Computed values

the reaction MoCp(CO)2(NO)* → MoCp(CO)2* + NO* on Mo(321) precovered with 1.8 (Cp) per nm², 1.67 nm² cell / rev-vdW-DF2 (remark: the saddle has no imaginary mode on a rigid slab) / Mo-N distance in the transition state (breaking bond) 3.02 Å / net Bader charge on the adsorbate in the transition state -3.63 e / zero-point correction to the forward barrier -0.01 eV